transition-state theory on rev-vdW-DF2 on r2SCAN+rVV10 geometries run on amorphous SnO2, one H2 molecule (remark: not checked against measurements; a learned potential made the glass; for the intact gas, which may also react with the glass; uncertain by an order of magnitude or more; a real film may be far more permeable; in some cells a lower path may be missing) finished: log10 of the permeability in mol/(m s Pa) (dilute gas, 25 °C, median over 5 cells) = -50.4, log10 of the permeability in mol/(m s Pa) (dilute gas, 200 °C, median over 5 cells) = -36.8, log10 of the permeability in mol/(m s Pa) (dilute gas, 400 °C, median over 5 cells) = -29.9
transition-state theory on r2SCAN+rVV10 run on amorphous TiSi2O6 network, one NH3 molecule, at one cell's bottleneck, in a ring of 3 Ti, 6 Si and 9 O atoms, centred 2.25 Å from the nearest atom of the undisturbed glass, closest contact H to O 1.79 Å (remark: not checked against measurements; a learned potential made the glass; bonds of the glass change; counted from a lower form of the glass; a lower path may be missing; uncertain by an order of magnitude or more; a real film may be far more permeable) finished: log10 of the permeability in mol/(m s Pa) (that cell's, dilute gas, 200 °C) = -19.8, log10 of the permeability in mol/(m s Pa) (that cell's, dilute gas, 400 °C) = -18.4, log10 of the permeability in mol/(m s Pa) (that cell's, dilute gas, 900 °C) = -16.9
transition-state theory on r2SCAN+rVV10 run on bond-switch-generated a-SiO2 of normal density, one Cl2 molecule, at one cell's bottleneck, in a ring of 7 Si and 7 O atoms, centred 1.94 Å from the nearest atom of the undisturbed glass, closest contact Cl to O 2.66 Å (remark: not checked against measurements; the glass is a bond-switching model; uncertain by an order of magnitude or more; a real film may be far more permeable) finished: log10 of the permeability in mol/(m s Pa) (that cell's, dilute gas, 200 °C) = -35.5, log10 of the permeability in mol/(m s Pa) (that cell's, dilute gas, 400 °C) = -29.8, log10 of the permeability in mol/(m s Pa) (that cell's, dilute gas, 900 °C) = -23.9